First-principles data

Calculations on an O atom (bonded to 2 In and 1 Ga; 3.16 Å from the defect) at an O vacancy holding one H (charge +1; as H on metal; the missing O was bonded to 3 In; nearest metals In at 2.0 Å, In at 2.2 Å, In at 2.5 Å, Ga at 3.4 Å and In at 3.4 Å) in amorphous oxide of In and Ga in the atomic ratio 1:1 with DFT-r2SCAN (remark: such values missed their lab check; a learned potential made the glass; the sign means little, as η is near 1) yield a quadrupole coupling C_Q of ¹⁷O of -4.98 MHz and a field-gradient asymmetry η of 0.98.
Calculations on the tetragonal polymorph of Hf0.75Zr0.25O2 (P42/nmc) (0 GPa, Hf24Zr8O64 quasirandom supercell, single configuration) with DFT (LDA) (remark: the same calculation in r2SCAN+rVV10 missed its lab check; functionals disagree widely) yield a mean static permittivity (at fixed strain) of 50.6, a lowest principal static permittivity (at fixed strain) of 18.6, a middle principal static permittivity (at fixed strain) of 65.8 and a highest principal static permittivity (at fixed strain) of 67.4.
Calculations on randomly distributed H interstitials in MoSi2 (moly disilicide) in I4/mmm, tetragonal (c = 3.2/100 per lattice site) with DFT-PBEsol yield a root-mean-square displacement of the atoms from their lattice sites of 0.04 Å, a largest principal strain against the perfect crystal at equal volume (in any cell, uncertain by up to 2 points) of 0.2 %, a mean number of Si neighbors of an interstitial of 2 and a mean number of Mo neighbors of an interstitial of 2.
With PBEsol on r2SCAN+rVV10 geometries, we obtain for free-standing GeO2 in the rutile structure (P42/mnm, (101) slab, thickness = 3 cation layers) (zero adsorbate coverage) (remark: not checked against measurements; it may have no barrier to the lower form; only metastable) a surface energy (mean of both faces) of 1.6 J/m2, an energy relative to the bulk rutile (P42/mnm) phase of 783.0 meV per cation and a magnitude of the difference between its faces' vacuum levels of 0.00 eV.
With DFT-r2SCAN, we obtain for Nb replacing Ir at the coherent twin interface with (111) twin plane in Ir (iridium) in Fm-3m, cubic (remark: not checked against measurements; the reference site may not be converged) a segregation energy (on the site nearest the fault plane, negative if bound) of -0.116 eV and a segregation energy (on the lowest site near the fault, negative if bound) of -0.174 eV.
With optB88-vdW//rev-vdW-DF2, we obtain for the bond scission of adsorbed CH3C(C)C(CH)CH2 that gives CH3C(C)C(C)CH2* and H* on ruthenium (10-15) (remark: not checked against measurements) a reaction energy (each species adsorbed separately) of -0.86 eV.
With ωB97M-V/SMD//B3LYP-D4, we obtain for the second intermediate in the aqueous cleavage of the Si-O bond of SiF3-OSO2OH (a cluster model of SiO2 in sulfuric acid) by H3PO4 (3 further explicit waters, etchant at 1 mol/L, associative path; at this point: adduct) a Si-O Wiberg bond order (bond to the leaving group) of 0.48, an intrinsic atomic orbital charge on the central Si of 1.95 e and an intrinsic atomic orbital charge on the leaving O of -0.96 e.
Calculations on the reaction Ti(CH3NCH2)* → Ti* + CH3NCH2* on Si-terminated C54-TiSi2(111) with harmonic transition-state theory on rev-vdW-DF2 (remark: this method missed its lab check on barriers; the saddle has no imaginary mode on a rigid slab; an earlier saddle may be higher) yield a log10 of the forward rate constant in s⁻¹ (200 °C) of 2.6, a log10 of the forward rate constant in s⁻¹ (300 °C) of 4.2, a log10 of the forward rate constant in s⁻¹ (400 °C) of 5.4 and a log10 of the backward rate constant in s⁻¹ (300 °C, per site at unit coverages) of 6.3.
Calculations on the fcc Cu(111) / one sheet of 2H-MoS2 / fcc Cu(111) junction (listed from the bottom up, matched at 19:12:19 surface cells, strained by up to 0.1%, each crystal's close-packed rows turned from the last one's by 7° then 7°, the two leads twinned, taking the sheet's zigzag rows) with r2SCAN+rVV10 (remark: an idealized interface) yield an interlayer spacing (between the 2H-MoS2 and the upper Cu) of 2.30 Å, a shortest S-Cu distance (between the 2H-MoS2 and the upper Cu) of 2.30 Å and a shortest Mo-Cu distance (between the 2H-MoS2 and the upper Cu) of 3.89 Å.
With r2SCAN+rVV10, we obtain for the reaction Si-O + H2O → Si-OH + H-O of one molecule with one Si-O bond in ordinary-density a-SiO2 constructed with a bond-switching algorithm (molecule alongside, prior to cleavage of one 1.63 Å bond chosen for its low-lying saddle point, between the attacked Si (bonded to 4 O) and the leaving O (bonded to 2 Si, angle at O 130°)) (remark: the glass is a bond-switching model) a Bader charge of the attacked Si of 3.28 e, a Bader charge of the leaving O of -1.62 e, a Bader charge of the molecule's O of -1.34 e and a Bader charge of the transferred H of 0.67 e.
With RPBE, we obtain for Al_i in CuAl in C2/m, monoclinic (angle between the a and c axes of 125°) (remark: the same calculation in r2SCAN missed its lab check on diffusion in compounds; its lowest form is Al on Cu's site plus Cu interstitial) a migration barrier (along b) of 0.72 eV, an activation energy of diffusion, formation plus migration (along b, stoichiometric crystal at 300 °C) of 1.54 eV, a migration barrier counted from the lowest metastable state on its path (along b) of 0.20 eV, a migration barrier (along c) of 1.01 eV, an activation energy of diffusion, formation plus migration (along c, stoichiometric crystal at 300 °C) of 1.83 eV and a migration barrier counted from the lowest metastable state on its path (along c) of 0.49 eV.
Calculations on an O atom (bonded to 3 In; 3.72 Å from the defect) at interstitial H (charge -1; as H on metal; nearest metals In at 1.8 Å, In at 1.8 Å, In at 3.2 Å, In at 3.3 Å and In at 3.5 Å) in amorphous In-Ga-Zn-O (In:Ga:Zn = 10:1:1) with LAK on r2SCAN geometries (remark: such values missed their lab check; a learned potential made the glass; usually not the lowest form at this charge; includes a lasting rearrangement of the glass) yield a quadrupole coupling C_Q of ¹⁷O of 4.97 MHz.
With DD-r2SCAN, we obtain for V_Si in zinc blende Si0.5Ge0.5 (atomically ordered alloy, net magnetization 1 μB/cell (q = +1), 0 μB/cell (q = 0)) (remark: the spin is unsure) a transition level above valence band (+1/0) of 0.14 eV and a transition level below conduction band (+1/0) of 0.96 eV.
With optB88-vdW//rev-vdW-DF2, we obtain for the reaction Al(N(CH3)3)* → Al* + N(CH3)3* on Al-terminated θ-CuAl2(001) (remark: this method puts whole depositions too far uphill) a reaction energy (each species adsorbed separately) of -0.19 eV.
Calculations on near-interface Si dangling bond (back bonds: 2 Si, 1 O) in Al2O3 on Si(001) (0.6 Å into the Si from interface 2, the lower (001) face of Si against Al2O3, total charge +1, reaction: Si-H → bare Si + H in a nearby bond) with HISS (remark: one path at one site in one model; the same calculation in HSE06 missed its lab check) yield a reverse barrier of 0.73 eV.
Calculations on CCCCC adsorbed on Co/Si-terminated CoSi(100) with RPBE//rev-vdW-DF2 (remark: the same calculation in rev-vdW-DF2 missed its lab check) yield a formation energy (against CH4(g) and H2(g)) of 11.39 eV.
Calculations on the reaction CNH2* → NH2* + C* on Si-terminated tetragonal WSi2(112) with harmonic transition-state theory on optB88-vdW//rev-vdW-DF2 (remark: the same calculation in rev-vdW-DF2 missed its lab check on barriers; the surface itself rearranges) yield a log10 of the forward rate constant in s⁻¹ (200 °C) of 3.4, a log10 of the forward rate constant in s⁻¹ (300 °C) of 5.0, a log10 of the forward rate constant in s⁻¹ (400 °C) of 6.1 and a log10 of the backward rate constant in s⁻¹ (300 °C, per site at unit coverages) of -1.0.
With DFT-PBEsol, we obtain for interfacial S in the Mo(110)/N-TiN(111) coincidence interface (N-terminated TiN) (areal solute density 1/0.98 nm⁻², commensurate 14:13 surface cells, θ = 0.8°, ε(TiN) = 0.2%, -2.7%) (remark: the same calculation in r2SCAN missed its lab check; an idealized interface, with no sites tried inside the TiN; the fracture surfaces are metastable) a Rice-Wang change in the work of separation per solute atom (negative if embrittling) (solute on the TiN fracture surface) of -1.32 eV.
Calculations on the reaction [C5H7O2]* + HfCp(OMe)3 → OMe* + [C5H7O2]Hf(C5H5)(OMe)2 (HfCp(OMe)3 = (cyclopentadienyl)trimethoxohafnium) at a full inhibitor layer of acetylacetone (enol) (bound by Hacac + NH2* → C5H7O2* + NH3; 3.4 per nm²) on amorphous Si3N4 with 4.3 NH2 and 4.3 NH per nm² (1.16 nm² cell, gas at 10 Pa) with transition-state theory on rev-vdW-DF2//r2SCAN+rVV10 (remark: not checked against measurements; from a constrained structure, not a true saddle; its edge-sharing tetrahedra may be unusually reactive; one patch of a glass that a learned potential made; the slab has a lower form; with estimated vibrations) yield a Arrhenius activation energy of the reaction from the adsorbed state (250 °C) of 4.43 eV, a log10 of the rate constant of the reaction from the adsorbed state in s⁻¹ (250 °C) of -33.6 and a log10 of the reaction probability per collision (250 °C) of -45.5.
With ωB97M-V/SMD//B3LYP-D4 with no outer waters, we obtain for the aqueous conversion of [RuOF4(OH)]⁻ (octahedral, singlet) to [RuOF4(OH)]⁻ (octahedral, triplet) (remark: not checked against measurements) a standard Gibbs energy change at 25 °C of 14.5 kJ/mol.
Calculations on an O atom (bonded to 1 In and 2 Ga; to 1 In and 3 Ga without the defect; 3.30 Å from the defect) at interstitial H (charge +1; as a hydroxyl; nearest metals Ga at 2.5 Å, Ga at 2.5 Å, Ga at 2.7 Å, Ga at 2.7 Å and Ga at 2.8 Å) in amorphous In-Ga-Zn-O (In:Ga:Zn = 1:4:1) with LAK on r2SCAN geometries (remark: such values missed their lab check; a learned potential made the glass) yield a quadrupole coupling C_Q of ¹⁷O of 3.55 MHz.
Calculations on the decomposition CH3C(CH)OH* → CH3C(CH)O* + H* over MnP-structured RhSi (011), Si termination, axes b < a < c with harmonic transition-state theory on rev-vdW-DF2 (remark: this method missed its lab check on barriers) yield a log10 of the forward rate constant in s⁻¹ (200 °C) of 8.7, a log10 of the forward rate constant in s⁻¹ (300 °C) of 9.3, a log10 of the forward rate constant in s⁻¹ (400 °C) of 9.7 and a log10 of the backward rate constant in s⁻¹ (300 °C, per site at unit coverages) of 1.9.
Calculations on F-43m SiGe containing 7.3×10²⁰ cm⁻³ of Sn_Si defects (3.12% of Si sites) (ordered alloy, periodically repeated neutral dopants, lattice constants fixed at the undoped r2SCAN values, no SOC) with DFT-r2SCAN (remark: not checked against measurements) yield a band velocity relative to the undoped band's (corrected for the array's band folding, conduction band, at the level that one electron per dopant would reach) of 1, a spectral weight kept by the unfolded band (conduction band, at the level that one electron per dopant would reach) of 97 %, a share of the band on Sn (conduction band, at the level that one electron per dopant would reach) of 1.7 % and a share of the band on the replaced atom before doping (conduction band, at the level that one electron per dopant would reach) of 1.5 %.
With detailed balance with unit sticking on RPBE//rev-vdW-DF2, we obtain for PH3 adspecies on the Si termination of Mo3Si(110) (remark: the same calculation in rev-vdW-DF2 missed its lab check on binding energies) a log10 of the desorption rate constant in s⁻¹ (200 °C) of 8.5, a log10 of the desorption rate constant in s⁻¹ (300 °C) of 9.8 and a log10 of the desorption rate constant in s⁻¹ (400 °C) of 10.6.